First-principles data

formula & space group & functional & remark & alloy formation enthalpy from the Cc parent compounds Cu$_{2}$ZnSiS$_{3}$Te and Cu$_{2}$ZnSiS$_{3}$Se [meV atom⁻¹] \\
\hline
Cu$_{4}$Zn$_{2}$Si$_{2}$S$_{6}$TeSe & Pm & HSE06 & doubtful: it includes the strain energy of another functional's geometry & 0.272 \\